{"compound": "gaseous Ga(NEt2)", "system": "name: (diethylamido)gallium", "method": "ωB97X-D3(BJ)", "Hirshfeld atomic charge of Ga [e]": 0.16, "diethylamido (NEt2) Hirshfeld group charge [e]": -0.16}
{"compound": "gaseous GaCl2(OSiMe3)⁺", "system": "doublet, cation of: dichloro(trimethylsiloxo)gallium", "method": "ωB97X-D3(BJ)", "Hirshfeld atomic charge of Ga [e]": 0.65, "minimum Hirshfeld atomic charge q(Cl) [e]": -0.13, "most positive Hirshfeld charge on a single Cl atom [e]": -0.10, "Hirshfeld charge on the trimethylsiloxo ligand [e]": 0.58, "Hirshfeld spin population on the Ga atom": 0.00, "Hirshfeld N_α − N_β for each Cl atom": 0.00}
{"compound": "gaseous Ga(NCO)2", "system": "name: bis(isocyanato)gallium", "method": "ωB97X-D3(BJ)", "Hirshfeld atomic charge of Ga [e]": 0.57, "Hirshfeld charge on each isocyanato ligand [e]": -0.29, "Hirshfeld spin population on the Ga atom": 0.73, "Hirshfeld spin population on each isocyanato ligand": 0.13}
{"compound": "gaseous GaMe2(OiPr)", "system": "name: isopropoxodimethylgallium", "method": "ωB97X-D3(BJ)", "Hirshfeld atomic charge of Ga [e]": 0.55, "net charge on each methyl ligand from Hirshfeld population analysis [e]": -0.15, "net charge on the O-i-Pr group from Hirshfeld population analysis [e]": -0.27}
{"compound": "gaseous GaO", "system": "name: gallium monoxide", "method": "ωB97X-D3(BJ)", "Hirshfeld atomic charge of Ga [e]": 0.43, "Hirshfeld atomic charge of O [e]": -0.43, "Hirshfeld spin population on the Ga atom": 0.44, "Hirshfeld spin population on the O atom": 0.56}
{"compound": "gaseous GaCl2(NH3)⁺", "system": "singlet, cation of: amminedichlorogallium", "method": "ωB97X-D3(BJ)", "Hirshfeld atomic charge of Ga [e]": 0.67, "Hirshfeld (stockholder) charge of each Cl atom [e]": -0.07, "net Hirshfeld charge on coordinated NH₃ [e]": 0.47}
{"compound": "gaseous Ga(SH)3⁻", "system": "doublet, anion of: tris(sulfanyl)gallium", "method": "ωB97X-D3(BJ)", "Hirshfeld atomic charge of Ga [e]": 0.04, "Hirshfeld charge q(SH) of each sulfanyl ligand [e]": -0.35, "Hirshfeld spin population on the Ga atom": 0.64, "Hirshfeld spin population on each sulfanyl ligand": 0.12}
{"compound": "gaseous Ga(SH)3⁺", "system": "doublet, cation of: tris(sulfanyl)gallium", "method": "ωB97X-D3(BJ)", "Hirshfeld atomic charge of Ga [e]": 0.53, "least positive Hirshfeld charge on one sulfanyl ligand [e]": 0.08, "most positive Hirshfeld charge on one sulfanyl ligand [e]": 0.19, "Hirshfeld spin population on the Ga atom": 0.01, "lowest Hirshfeld spin population on one sulfanyl ligand": 0.00, "highest Hirshfeld spin population on one sulfanyl ligand": 0.48}
{"compound": "gaseous GaMe2F", "system": "name: fluorodimethylgallium", "method": "ωB97X-D3(BJ)", "Hirshfeld atomic charge of Ga [e]": 0.59, "net charge on each methyl ligand from Hirshfeld population analysis [e]": -0.13, "Hirshfeld atomic charge of F [e]": -0.34}
{"compound": "gaseous GaH3(SMe2)", "system": "name: (dimethyl sulfide)trihydridogallium", "method": "ωB97X-D3(BJ)", "Hirshfeld atomic charge of Ga [e]": 0.17, "Hirshfeld charge of each terminal hydrogen attached directly to the central gallium [e]": -0.15, "Hirshfeld charge on the dimethyl sulfide ligand [e]": 0.30}
{"compound": "gaseous GaMe2(NMe3)⁻", "system": "singlet, anion of: dimethyl(trimethylamine)gallium", "method": "ωB97X-D3(BJ)", "Hirshfeld atomic charge of Ga [e]": -0.21, "net charge on each methyl ligand from Hirshfeld population analysis [e]": -0.39, "Hirshfeld charge on the trimethylamine ligand [e]": 0.00}
{"compound": "gaseous GaMe2(NCO)", "system": "name: (isocyanato)dimethylgallium", "method": "ωB97X-D3(BJ)", "Hirshfeld atomic charge of Ga [e]": 0.61, "net charge on each methyl ligand from Hirshfeld population analysis [e]": -0.13, "Hirshfeld charge on the isocyanato ligand [e]": -0.35}
{"compound": "gaseous GaMeI2⁺", "system": "doublet, cation of: diiodo(methyl)gallium", "method": "ωB97X-D3(BJ)", "Hirshfeld atomic charge of Ga [e]": 0.54, "charge on the methyl ligand from Hirshfeld population analysis [e]": 0.05, "Hirshfeld (stockholder) charge of each I atom [e]": 0.20, "Hirshfeld spin population on the Ga atom": 0.01, "Hirshfeld spin population on the methyl ligand": 0.00, "Hirshfeld N_α − N_β for each I atom": 0.50}
{"compound": "gaseous Ga(PH3)", "system": "name: (phosphine)gallium", "method": "ωB97X-D3(BJ)", "Hirshfeld atomic charge of Ga [e]": -0.09, "Hirshfeld fragment charge q(phosphine) [e]": 0.09, "Hirshfeld spin population on the Ga atom": 0.80, "Hirshfeld spin population (N_α − N_β) of the phosphine moiety": 0.20}
{"compound": "gaseous Ga(OEt)2⁺", "system": "singlet, cation of: diethoxogallium", "method": "ωB97X-D3(BJ)", "Hirshfeld atomic charge of Ga [e]": 0.82, "Hirshfeld charge on each ethoxo ligand [e]": 0.09}
{"compound": "gaseous GaH2(OEt)⁺", "system": "doublet, cation of: ethoxodihydridogallium", "method": "ωB97X-D3(BJ)", "Hirshfeld atomic charge of Ga [e]": 0.68, "Hirshfeld charge of each terminal hydrogen attached directly to the central gallium [e]": -0.04, "partial charge of the coordinated ethoxy group in the Hirshfeld scheme [e]": 0.41, "Hirshfeld spin population on the Ga atom": 0.01, "Hirshfeld ρ_s per terminal H at the central Ga": 0.01, "Hirshfeld spin population on the ethoxy ligand": 0.95}
{"compound": "gaseous Ga(MeCp)Me⁺", "system": "singlet, cation of: methyl(methylcyclopentadienyl)gallium", "method": "ωB97X-D3(BJ)", "Hirshfeld atomic charge of Ga [e]": 0.59, "Hirshfeld charge q(MeCp) [e]": 0.36, "charge on the methyl ligand from Hirshfeld population analysis [e]": 0.05}
{"compound": "gaseous GaH2(NMe3)⁺", "system": "singlet, cation of: dihydrido(trimethylamine)gallium", "method": "ωB97X-D3(BJ)", "Hirshfeld atomic charge of Ga [e]": 0.60, "Hirshfeld charge of each terminal hydrogen attached directly to the central gallium [e]": -0.07, "Hirshfeld charge on the trimethylamine ligand [e]": 0.53}
{"compound": "gaseous GaCl(NEt2)", "system": "name: chloro(diethylamido)gallium", "method": "ωB97X-D3(BJ)", "Hirshfeld atomic charge of Ga [e]": 0.36, "Hirshfeld atomic charge of Cl [e]": -0.25, "diethylamido (NEt2) Hirshfeld group charge [e]": -0.12, "Hirshfeld spin population on the Ga atom": 0.72, "Hirshfeld spin population on the Cl atom": 0.13, "Hirshfeld spin population on the NEt2 ligand": 0.15}
{"compound": "gaseous Ga(NH2)3", "system": "name: triamidogallium", "method": "ωB97X-D3(BJ)", "Hirshfeld atomic charge of Ga [e]": 0.57, "Hirshfeld fragment charge of each amide (NH2) ligand [e]": -0.19}